Compound	Space group	Theory	Calculated band gap [eV]
CaYRhPt	No. 216	r2SCAN	0.0
lithium lead uranium sulfide (Li2Pb3US6)	C2/m	r2SCAN	0.9
Ca$_9$Y$_3$Co$_4$O$_{24}$	No. 1	HSE06	1.4
BaPtCuGa	No. 160	r2SCAN	0.0
Mg$_{30}$CrSnO$_{32}$	No. 123	HSE06	2.7
Rb2NiPu3O12	P-1	r2SCAN+U	1.2
Li$_2$CrCl$_4$	No. 15	HSE06	3.4
ordered Rb$_{1.5}$Na$_{0.5}$AgSb	No. 6	HSE06	1.5